Simulation summary

Calculations on HfZrSe2Te2 (P2/m) with rev-vdW-DF2 yield a heat of formation of -1.13 eV/atom.

Calculations on HgZnSSe (R3m) with DFT (LDA) yield a heat of formation of -0.47 eV/atom.

Calculations on intermetallic PdNiCuAl (I-4m2) with hybrid DFT (HSE06) yield a heat of formation of -0.56 eV/atom.

Calculations on Be3ZnO4 (beryllium zinc oxide) (I-42m) with DFT-PBEsol yield a heat of formation of -2.42 eV/atom.

With optPBE-vdW, we obtain for LaNi2PC (Cmcm) a heat of formation of -0.48 eV/atom.

Calculations on GaAlB2P4 (Amm2) with DFT (r2SCAN) yield a heat of formation of -0.31 eV/atom.

With PET-MAD-S 1.6 (machine-learned potential), we obtain for BaZnSnSi2 (barium zinc tin silicide) (I-4m2) a heat of formation of -0.18 eV/atom.

Calculations on La2CuSi (lanthanum copper silicide) (Pmm2) with hybrid DFT (HSE06) (remark: doubtful: it includes the strain energy of another functional's geometry) yield a heat of formation of -0.39 eV/atom.

As measured, Ta2O5 (phase not stated) has a formation enthalpy of -2100 kJ/mol, or -3.1 eV/atom (298 K). With hybrid DFT (HSE06), we obtain for tantalum pentoxide (Pbam) a heat of formation of -2.86 eV/atom.

With PET-OMAD-S (machine-learned potential), we obtain for ZnHgSTe (Pmm2) a heat of formation of -0.36 eV/atom.

Calculations on In2Si2O7 (C2/m) with TM yield a heat of formation of -2.38 eV/atom.

With PET-OMAD-S (machine-learned potential), we obtain for BaCaAu2P2 (barium calcium gold phosphide) (P-3m1) a heat of formation of -0.92 eV/atom.